DFT results

| compound | space group | system | method | frequency of the softest of the zone-centre optic and cell-doubling modes calculated with r2SCAN [cm⁻¹] |
|---|---|---|---|---|
| cesium copper sulfide CsCuS | #63 | element: Cu | DFT-r2SCAN | 16 |
| barium magnesium silicide BaMgSi | #62 | - | DFT-r2SCAN | 42 |